Q: What does r²SCAN+rVV10 give for a surface Si atom (bonded to 3 Si, and to Si of the adsorbate; level with the adsorbate-free surface's top heavy atom) beside the adsorbed product of the step Si-H* + SiPh(OMe)3 → Si-SiPh(OMe)2* + MeOH on Si(100)-(2×1), with one H on each dimer atom (coverage 0.85 per nm²) (remark: the product may have lower forms)?
A: The d_min(Si–Si) is 2.36 Å, the max. Si-Si bond distance is 2.41 Å and the bond length from surface Si to adsorbate Si is 2.35 Å.